1. bixbyite indium oxide, complex formed by an aluminum-on-indium substitution and a nitrogen-on-oxygen substitution, charge +2, spin 1/2, on the In site with 6 O at a mean 2.19 Å, about C1 symmetry, nucleus: In with 5 O at 2.16 to 2.19 Å and 1 N at 2.53 Å, 2.53 Å from the atom with the most spin: HSE06 (remark: the isotropic part lacks core polarization) principal ¹¹⁵In hyperfine value (smallest in size) -71.4 MHz, principal ¹¹⁵In hyperfine value (middle in size) -73.6 MHz, principal ¹¹⁵In hyperfine value (largest in size) -78.3 MHz
2. cubic Al$_{3}$GaP$_{4}$ [P$\bar{4}$3m, #215], chromium-on-gallium substitution, chemically ordered alloy: HSE06 (remark: a charge may not be stable; this method missed its lab check) lowest stable charge -2 e
3. amorphous In-Ga-Zn oxide (In:Ga:Zn = 4:1:1), O atom (bonded to 3 In at 2.07 to 2.23 Å), defect-free, quenched sample 6: LAK on r²SCAN geometries (remark: such values missed their lab check; a learned potential made the glass) quadrupole coupling C_Q of ¹⁷O 3.74 MHz
4. orthorhombic PdSi (palladium monosilicide) [Pnma, #62], isolated 1.84 nm thick (001) slab, 24-atomic-layer slab, both surfaces Si-terminated, unrelaxed spacing of 0.73 Å to the subsurface Pd layer, T = 300 K, transport along [010]: r2SCAN (remark: not checked against measurements) ballistic conductance per width (Fermi level shifted by -0.2 eV) 12.0 G₀/nm, ballistic conductance per width (Fermi level shifted by -0.1 eV) 11.4 G₀/nm, ballistic conductance per width (Fermi level shifted by +0.1 eV) 11.0 G₀/nm, ballistic conductance per width (Fermi level shifted by +0.2 eV) 10.8 G₀/nm
5. a single Re adatom on Rh(100): RPBE (remark: the same calculation in r2SCAN+rVV10 missed its lab check on barriers; the adatom is metastable, as it's lower once it enters or rearranges the surface) hopping diffusion barrier in the easiest direction 1.519 eV, barrier for exchange with a surface atom 0.469 eV
6. 4H-silicon carbide, complex formed by a scandium-on-silicon substitution and fluorine in an interstitial position, most stable geometry for each charge state: DD-r²SCAN (remark: not checked against measurements) lowest principal value of the elastic dipole (positive if it expands the crystal) (charge -2, Fermi level at the valence band top) 22.3 eV, middle principal value of the elastic dipole (positive if it expands the crystal) (charge -2, Fermi level at the valence band top) 26.1 eV, highest principal value of the elastic dipole (positive if it expands the crystal) (charge -2, Fermi level at the valence band top) 30.9 eV
7. amorphous Si$_{3}$N$_{4}$ functionalized with NH$_{2}$ (4.3/nm²) and NH (4.3/nm²), etch step (*N)3SiF + HCl(g) → (*N)2SiClF + *NH (HCl breaking the Si-N back bond), site: Si, initial bonds: F 1.61 Å, N 1.74 Å, N 1.74 Å, N 1.75 Å, bond broken: 1.74 Å, cell area: 1.16 nm²: r²SCAN+rVV10 (remark: its edge-sharing tetrahedra may be unusually reactive; one patch of a glass that a learned potential made; one site of one small amorphous model; the surface is metastable, as it has a lower form) zero-point correction to the reaction energy (from the separated reactants to the product) 0.15 eV
8. Ge–O bond cleavage in Ge(OH)$_{3}$-OSiH$_{3}$ (a cluster model of SiGe oxide) by aqueous OH⁻, A-type (associative) path, +1 explicit H2O, 1 M etchant: ωB97M-V/SMD//B3LYP-D4 (remark: this method missed its lab check; with so few waters the barrier may be far off) gas-phase electronic part of the Gibbs energy barrier at 25 °C 7.5 kJ/mol, continuum solvation part of the Gibbs energy barrier at 25 °C 25.1 kJ/mol, zero-point part of the Gibbs energy barrier at 25 °C -1.5 kJ/mol, thermal enthalpy part of the Gibbs energy barrier at 25 °C -3.0 kJ/mol, entropic (-TΔS) part of the Gibbs energy barrier at 25 °C 4.7 kJ/mol
9. the reaction Ru(acac)3* → Ru(CH3C(O)CHC(CH2)O)(acac)2* + H* on Ru(0001) precovered with 5.7 NH per nm², 1.59 nm² cell, acac: acetylacetonate: r²SCAN+rVV10//rev-vdW-DF2 (remark: the same calculation in rev-vdW-DF2 missed its lab check on clean surfaces' barriers; any barrier to entering the layer is left out) energy of the transition state relative to the gas-phase reactant -2.56 eV
10. beta-Ga2O3 [C2/m], Fe on Ga's site next to Zn on Ga's site, charge 0, spin 2, on the Ga site with 4 O at a mean 1.84 Å and the Ga site with 6 O at a mean 2.00 Å, about C1 symmetry, nucleus: O with 3 Ga at 1.88 to 2.12 Å and 1 Fe at 1.99 Å, 1.99 Å from the atom with the most spin: r²SCAN on HSE06 geometries (remark: in a test radical the isotropic part was over 25% off the all-electron value) isotropic ¹⁷O hyperfine coupling a -9.57 MHz, axial ¹⁷O hyperfine coupling b (A∥ = a + 2b) -1.58 MHz
11. gas-phase dissociative electron attachment e⁻ + Cu(allyl)2 → Cu(allyl)⁻ + allyl: ωB97M-V//ωB97X-D3(BJ) (remark: not checked against measurements) thermochemical threshold energy at 0 K 0.80 eV
12. polar orthorhombic (Pca21) HfO2 with Y on 3.12% of the cation sites and P on 3.12% of the cation sites, stress-free, one quasi-random Hf30YPO64 cell, single domain, axis 1 the long one and 3 along the polarization as counted from fluorite: PBEsol (remark: not checked against measurements) elastic constant C44 84 GPa, elastic constant C55 79 GPa, elastic constant C66 117 GPa